Simulation summary

| crystal | space group | case | method | remark | result |
|---|---|---|---|---|---|
| Al2La | Fd-3m | randomly placed La vacancies, 5.9 per 100 lattice sites, or 18% of the La sites | GGA-PBEsol | - | typical nearest-neighbor distance d(La–La) 3.50 angstrom; typical distance d(La–Al) to the closest Al atom 3.23 angstrom; typical nearest-neighbor distance d(Al–Al) 2.79 angstrom |
| InAlP2 | P-4m2 | Sb on In's site | HSE | - | nearest-neighbour Sb–P distance, charge state -1 2.58 angstrom; displacement of Sb from the lattice site in charge state -1 0.71 angstrom |
| reaction MoCp(CO)2(NO)* → MoCp(CO)2* + NO* on Mo(321) precovered with 10.8 O per nm² | - | 1.67 nm² cell | r2SCAN+rVV10//rev-vdW-DF2 | the same calculation in rev-vdW-DF2 missed its lab check on clean surfaces' barriers | intrinsic activation energy of the surface step, from the adsorbed reactant 0.70 eV; transition-state energy referenced to the vapour-phase reactant -2.94 eV |
| O interstitial near the amorphous La2O3/amorphous SiO2 interface | - | 1.8 Å into the amorphous La2O3 from interface 1, bonded to 4 La at charge +2, bonded to 4 La at charge -2 | HSE | one site in one model; includes a wider rearrangement of the stack; the defect moves or rebonds away from this site; not converged with the cell's size; this method missed its lab check | Fermi level above the amorphous La2O3 VBM at which charge states 0 and -2 have equal formation energy 1.79 eV; EC − Et (0/-2, a-La2O3) 2.93 eV; Fermi level above the amorphous SiO2 VBM at which charge states 0 and -2 have equal formation energy 3.88 eV; EC − Et (0/-2, a-SiO2) 3.60 eV |
| free-standing HfO2 slab (parent phase: monoclinic P21/c, orientation: (-111), cation layers: 6) | - | with 2 H2O taken up on each face, doped with 2 Y for Hf and 1 O vacancy per 44 Å² cell, dopants in the second cation layer | r2SCAN on r2SCAN+rVV10 geometries | the same calculation in r2SCAN+rVV10 missed its lab check | Y segregation energy relative to the slab centre (negative if favourable) -0.201 eV per Y |
| amorphous InGaZnO4 with 6.9 OH per nm² | - | band of the O-H stretch of OH bonded to Ga and In (one mode per cell) at the reacting site before the step O-H* + Si(OEt)4 → O-Si(OEt)3* + EtOH, 1.2 nm² cell | GGA-PBEsol | not checked against measurements; one small patch, and a learned potential made the glass | integrated IR absorption intensity per cell, polarised along the surface normal 12 km/mol |
| aqueous conversion of [MoO2(C2HO4)2(C2O4)]²⁻ (distorted octahedral, singlet, ligand bound by 4 carboxyl O, protonated at carboxyl O ×2) to [MoO(C2O4)3]²⁻ (pentagonal bipyramidal, singlet, ligand bound by 6 carboxyl O) | - | balanced by liquid water; ligand, in any protonation state: oxalate | r2SCAN-D4/SMD//B3LYP-D4 with no outer waters | not checked against measurements | standard-state Gibbs free energy change (25 °C) -1.3 kJ/mol |
| amorphous In-Zn oxide (In:Zn = 5:1) | - | In atom (bonded to 5 O; 3.68 Å from the defect) at an O vacancy (charge +2; the missing O was bonded to 4 In; nearest metals In at 2.3 Å, In at 2.7 Å, In at 2.7 Å, In at 2.8 Å and In at 3.4 Å) | r²SCAN | not checked against measurements; a learned potential made the glass; without the cell's charged background, about 0.2 eV higher per unit of positive charge; with the core hole its sign may differ | initial-state In 1s core-level binding energy shift relative to the In average in the defect-free film 0.49 eV; change in the atom's initial-state In 1s binding energy on introducing the defect 0.20 eV |